Computed values

According to rev-vdW-DF2, the elementary step CpH* → (Cp)* + H* over Mo(111) (remark: this method missed its lab check) has an activation energy from the adsorbed reactant of 0.43 eV and an E_a,app (from the gas-phase reactant) of -1.88 eV.

At the RPBE//rev-vdW-DF2 level, the reaction Ru(cod)(CO)* → Ru(CO)* + cod* on Ru(0001) (cod: 1,5-cyclooctadiene) (remark: the barrier may be too low, as DFT didn't follow the whole path; DFT didn't follow the whole path) shows an activation energy from the adsorbed reactant of 2.04 eV.